Simulation summary

GGA-PBEsol run on Fe2CoNi (100) (Pmma), 7.0 Å film finished: density of states within about 0.2 eV of the Fermi level = 1.164 states/eV per atom, spin polarisation near the Fermi level = -60.21 %, largest spin moment on one atom = 2.875 μB
GGA-PBEsol run on In4AsPSb2 (Pm) finished: bulk modulus = 49 GPa
PBE+D3 run on zinc-blende tin carbide finished: calculated smallest direct gap = 0.820 eV
PET-OMat-S (machine-learned potential) run on delta-WN (P-6m2) finished: formation energy = -0.2 eV per atom; vs experiment: formation enthalpy -24.5 kJ/mol (δ, WC-type, 298 K)
r2SCAN+D3(BJ)-ATM run on ordered Sn0.25Ge0.75 (10-10) (P-3m1), 14.4 Å film, hydrogen-capped (remark: doubtful: it includes the strain energy of another functional's geometry) finished: surface energy relative to the bulk and H2 molecules = 0.352 J/m²
GGA-PBE run on TaWSi4 (C2/m) finished: lattice constant a = 8.656 Å, lattice constant b = 3.258 Å, lattice constant c = 6.520 Å
GGA-PBEsol run on ordered Hg0.4Zn0.6Te0.2S0.4Se0.4 (Pm) (remark: doubtful: it includes the strain energy of another functional's geometry) finished: energy of mixing from Hg2Zn3S3Se2 and Hg2Zn3Te3Se2 in the R3m structure = 12.73 meV/atom
GGA-PBE run on ordered SnGe0.5Si1.5N4 (Pm) finished: electron effective mass = 0.32 electron masses
WC run on Hf2TiVO8 (Pm), P_O (site 3 of 8), 1 in 16 finished: net spin moment of the cell = 1 μB, largest spin moment on one atom = 0.859 μB
r²SCAN run on NbRu2Al (P4/mmm), Ga substituting for Al, 25% Ga finished: density of states within about 0.4 eV of the Fermi level = 0.277 states/eV per atom
GGA-PBE run on AuGa (Pnma), Pt_Au, 6.25% Pt finished: density of states within about 0.4 eV of the Fermi level = 0.279 states/eV per atom
GGA-PBE run on cobalt monoboride, (100)-oriented film, about 8 Å thick finished: lattice constant a = 3.061 Å, lattice constant b = 3.917 Å, mean distance to the nearest neighbour = 1.927 Å, height between the outermost atoms = 6.691 Å